First-principles data

LAK on r2SCAN geometries gives a Ga atom (bonded to 4 O; 3.61 Å from the defect) at an O vacancy (charge +2; the missing O was bonded to 1 In, 1 Ga and 2 Zn; nearest metals Ga at 2.2 Å, In at 2.4 Å, Zn at 2.7 Å, Zn at 2.9 Å and Ga at 3.3 Å) in a-InGaZnO4 model prepared by cooling at 270 K/ps (remark: such values missed their lab check; a learned potential made the glass) a C_Q (e²qQ/h) of ⁷¹Ga of 7.5 MHz.